[DFT-r2SCAN] AsFe2P3 (Pm): strongest infrared line = 314 cm-1, strongest infrared line's intensity = 2316 km/mol, total infrared intensity = 6402 km/mol, highest polar longitudinal frequency = 501 cm-1
[r²SCAN+U and HSE06] AsNi3O8V (C2/m): strongest infrared line = 787 cm-1, strongest infrared line's intensity = 1606 km/mol, total infrared intensity = 8886 km/mol, highest polar longitudinal frequency = 924 cm-1
[DFT-r2SCAN] lanthanum metaphosphate (C2221): strongest infrared line = 1267 cm-1, strongest infrared line's intensity = 1713 km/mol, total infrared intensity = 10924 km/mol, highest polar longitudinal frequency = 1353 cm-1
[r²SCAN+U and HSE06] F8Mg2SrV (Cmmm): strongest infrared line = 495 cm-1, strongest infrared line's intensity = 805 km/mol, total infrared intensity = 3019 km/mol, highest polar longitudinal frequency = 622 cm-1
[DFT-r2SCAN] O9Si3SnSr (P-6c2): strongest infrared line = 965 cm-1, strongest infrared line's intensity = 2700 km/mol, total infrared intensity = 10001 km/mol, highest polar longitudinal frequency = 1119 cm-1
[r²SCAN+U and HSE06] MgO6V3 (P1): strongest infrared line = 480 cm-1, strongest infrared line's intensity = 1168 km/mol, total infrared intensity = 9076 km/mol, highest polar longitudinal frequency = 776 cm-1
[DFT-r2SCAN] antifluorite sodium oxide: strongest infrared line = 298 cm-1, strongest infrared line's intensity = 794 km/mol, total infrared intensity = 794 km/mol, highest polar longitudinal frequency = 449 cm-1
[DFT-r2SCAN] Ba2HfN4Ti (P4mm): strongest infrared line = 355 cm-1, strongest infrared line's intensity = 8270 km/mol, total infrared intensity = 13155 km/mol, highest polar longitudinal frequency = 825 cm-1
[r²SCAN+rVV10 and r²SCAN] Bi2Se2S (R3m): strongest infrared line = 80 cm-1, strongest infrared line's intensity = 2077 km/mol, total infrared intensity = 3123 km/mol, highest polar longitudinal frequency = 246 cm-1
[r²SCAN and PBEsol+U] Ba3N2NiO (P4/mmm): strongest infrared line = 745 cm-1, strongest infrared line's intensity = 1181 km/mol, total infrared intensity = 5120 km/mol, highest polar longitudinal frequency = 787 cm-1
[r²SCAN+rVV10 and r²SCAN] AlSeSi (R-3m): strongest infrared line = 295 cm-1, strongest infrared line's intensity = 503 km/mol, total infrared intensity = 603 km/mol, highest polar longitudinal frequency = 459 cm-1
[DFT-r2SCAN] F17La5Sr (P1): strongest infrared line = 153 cm-1, strongest infrared line's intensity = 557 km/mol, total infrared intensity = 7183 km/mol, highest polar longitudinal frequency = 458 cm-1
[r²SCAN+rVV10 and r²SCAN] Br5Nd3S2 (Pnma): strongest infrared line = 238 cm-1, strongest infrared line's intensity = 645 km/mol, total infrared intensity = 2594 km/mol, highest polar longitudinal frequency = 325 cm-1
[r²SCAN+rVV10 and HSE06] K2MnSe2 (Ibam): strongest infrared line = 203 cm-1, strongest infrared line's intensity = 179 km/mol, total infrared intensity = 578 km/mol, highest polar longitudinal frequency = 244 cm-1
[r²SCAN+U and HSE06] dwornikite (NiSO4·H2O): strongest infrared line = 3237 cm-1, strongest infrared line's intensity = 2813 km/mol, total infrared intensity = 8265 km/mol, highest polar longitudinal frequency = 3329 cm-1
[r²SCAN+U and HSE06] BaCrF5 (P212121): strongest infrared line = 531 cm-1, strongest infrared line's intensity = 406 km/mol, total infrared intensity = 1860 km/mol, highest polar longitudinal frequency = 637 cm-1
[DFT-r2SCAN] monoclinic nickel diphosphide: strongest infrared line = 407 cm-1, strongest infrared line's intensity = 136 km/mol, total infrared intensity = 576 km/mol, highest polar longitudinal frequency = 424 cm-1
[r²SCAN+U+rVV10 and HSE06] nickel perrhenate (C2/m): strongest infrared line = 952 cm-1, strongest infrared line's intensity = 1576 km/mol, total infrared intensity = 4791 km/mol, highest polar longitudinal frequency = 1039 cm-1
[r²SCAN+rVV10 and r²SCAN] As2Ge3P (C2/m): strongest infrared line = 342 cm-1, strongest infrared line's intensity = 163 km/mol, total infrared intensity = 501 km/mol, highest polar longitudinal frequency = 374 cm-1
[DFT-r2SCAN] O6PrSbSr2 (P21/c): strongest infrared line = 354 cm-1, strongest infrared line's intensity = 975 km/mol, total infrared intensity = 7985 km/mol, highest polar longitudinal frequency = 689 cm-1
[DFT-r2SCAN] CaO12Pd2Sr7 (R32): strongest infrared line = 464 cm-1, strongest infrared line's intensity = 3227 km/mol, total infrared intensity = 12882 km/mol, highest polar longitudinal frequency = 585 cm-1
[DFT-r2SCAN] gamma-eucryptite (AlLiO4Si) (Pc): strongest infrared line = 942 cm-1, strongest infrared line's intensity = 450 km/mol, total infrared intensity = 4533 km/mol, highest polar longitudinal frequency = 1146 cm-1
[DFT-r2SCAN] YAgO2 (R-3m): strongest infrared line = 318 cm-1, strongest infrared line's intensity = 1594 km/mol, total infrared intensity = 2527 km/mol, highest polar longitudinal frequency = 647 cm-1
[r²SCAN+U and HSE06] MnO6WZn (P42nm): strongest infrared line = 564 cm-1, strongest infrared line's intensity = 4537 km/mol, total infrared intensity = 14738 km/mol, highest polar longitudinal frequency = 870 cm-1